V_O in an a-HfO2 stack with W(110) electrodes on both sides and 6.2 excess O/nm², N = 8.8×10¹³ cm⁻², a-HfO2 site coordinated to 4 Hf, 3.6 Å from the electrode's outermost plane at interface 2
functional: LAK
remark: one site in one model; not checked against measurements
formation energy with EF at the electrode Fermi level, relative to O2 molecules: 6.36 eV
scavenging energy for moving this site's O to an interstitial site inside the electrode (negative = favourable): 6.84 eV
energy change on moving this site's O atom to the closer interface (negative if energetically favorable): 2.09 eV

Mg_Hf in the TiN(001)/a-HfO2/TiN(001) stack with 5.2 excess O per nm², 3.1 Å from the electrode's outer plane at interface 1, in the amorphous HfO2, at a site bonded to 1 N + 7 O, 8.6×10¹³ per cm²
functional: HSE06
remark: one site in one model; includes a wider rearrangement of the stack; a hybrid's energy for a metal is a doubtful reference; not checked against measurements
formation energy at the electrode's Fermi level (against hcp Mg and hcp Hf): 3.17 eV

W vacancy in a stack of amorphous Al2O3 between W(110) electrodes with 6.2 more O per nm², interface 1, first electrode layer from the oxide, 2 oxygen and 6 tungsten neighbours, N = 8.8×10¹³ cm⁻²
functional: HSE06
remark: one site in one model; includes a wider rearrangement of the stack; a hybrid's energy for a metal is a doubtful reference; not checked against measurements
formation energy at the electrode's Fermi level (against bcc W): 1.24 eV

O vacancy in an m-HfO2(001) stack contacted on both sides by TaC(001) electrodes, distance to the outermost electrode plane 2.1 Å, interface 2, neighbours: 2 Hf, 1 Ta, sheet density 7.5×10¹³ cm⁻²
functional: HSE06
remark: one site in one model; includes another atom's leaving its site; not checked against measurements
formation energy with EF at the electrode Fermi level, relative to O2 molecules: 4.43 eV
scavenging energy for moving this site's O to an interstitial site inside the electrode (negative = favourable): 5.91 eV
gettering energy of this site's O at pre-existing C vacancies in the electrode (negative = favorable): 2.13 eV
energy change on moving this site's O atom to the closer interface (negative if energetically favorable): -0.22 eV

Al on Zr's site in a stack of monoclinic ZrO2(010) between TiN(001) electrodes, 10.7 Å from the electrode's outer plane at interface 2, in the monoclinic ZrO2, at a site bonded to 7 O, 9.2×10¹³ per cm²
functional: LAK
remark: one site in one model; includes a wider rearrangement of the stack; not checked against measurements
defect formation energy with EF at the electrode's Fermi level, referenced to bulk fcc Al and hcp Zr: 1.34 eV

C on O's site in a stack of amorphous Ta2O5 between TiN(001) electrodes with 5.2 more O per nm², in the electrode's outer plane at interface 1, at a site bonded to 1 Ta + 1 Ti, 8.6×10¹³ per cm²
functional: LAK
remark: one site in one model; the defect moves or rebonds away from this site; includes a wider rearrangement of the stack; not checked against measurements
ΔE_form (Fermi level of the electrode, bulk graphite and O2 molecule references): 6.00 eV

interstitial O in a stack of orthorhombic Hf0.5Zr0.5O2 between TiN(111) electrodes, in the electrode, 2.6 Å from interface 1, 6.3×10¹³ cm⁻²
functional: LAK
remark: one site in one model; only metastable here; far spins add noise; not checked against measurements
formation energy with EF at the electrode Fermi level, relative to O2 molecules: 1.50 eV

La-for-Hf substitution in the Ti3AlC(001)/a-HfO2/Ti3AlC(001) stack, distance to the outermost electrode plane 2.7 Å, interface 1, neighbours: 1 Al, 5 O, sheet density 7.2×10¹³ cm⁻²
functional: LAK
remark: one site in one model; not checked against measurements
formation energy E_form at the metal electrode's Fermi level (chemical potentials from dhcp La and hcp Hf): -0.60 eV